compound; space group; method; result
strontium tin oxide (SrSnO₂); C2/c; r²SCAN; magnetic moment 0.00 μ_B/atom
Cd3In; Pm-3m; r²SCAN+rVV10; "density ρ 8.47 g cm⁻³; decomposition energy (negative if stable) 26 meV per atom; cohesive energy 1.63 eV per atom; N(E_F) 0.30 per eV per atom"